Simulation summary

According to hybrid DFT (HSE06), CGaSc₂Zr (P4/mmm, no. 123) (remark: without LO-TO splitting) has a highest optical phonon frequency at Γ of 593 1/cm.